Computed values

[DFT-PBEsol] Ti₃GeC₂ (space group P6₃/mmc, No. 194), face: (0 0 1), rich: C: E_surf of the energetically preferred (001) termination in the C-rich limit = 1.83 J/m^2, work function of the most stable (001) termination in the C-rich limit = 5.37 eV